DFT results

Within DFT-r2SCAN, InGaZnO4 (R3m) with B on 6.25% of the Zn sites (7.7×10²⁰ cm⁻³) (crystal with Ga and Zn in separate layers, periodic array of neutral dopants, at the undoped r2SCAN lattice, site symmetry m) (remark: not checked against measurements; another form is close in energy, and other methods may prefer it) is found to have a c-axis strain εc for an unconstrained cell of -0.496 %, a lattice strain ε⊥c for an unconstrained cell of -0.105 %, a dopant lattice expansion coefficient β = (Δa/a)/N of -3.07 Å³ and a calculated ΔEg from dopant-induced strain only of 0.034 eV.